Calculated properties

Within v2-sregTM, a slab cut parallel to the (11-20) plane of AsAuBi2 (~10 Å thick, indexed on the ordered crystal's axes, outermost Au replaced by Ag) is found to have a work function of 4.2 eV.

Within HSE06, a sheet of Sn2HfSiO6 (R3) (1 layer) is found to have a calculated smallest direct gap of 5.037 eV.

Co3Fe4Pd (I41/amd) was studied in r²SCAN (remark: without LO-TO splitting), where its top optical phonon equals 289 cm-1.

Within HISS+SOC, the (100) facet of AsBa2MgSb (Cmc21) (9.5 Å slab) is found to have an ionization energy of 3.9 eV.